Calculated properties

| formula | symmetry | system | theory | remark | dρ_0/dc (c → 0) [μΩ cm per at.%] |
|---|---|---|---|---|---|
| Al$_{2}$Au | Fm$\bar{3}$m | C at a vacancy of Au near Au on Al's site | r²SCAN + defect scattering theory | not checked against measurements; less reliable, as a host atom has left its site; spin-orbit coupling would change it | 16.2 |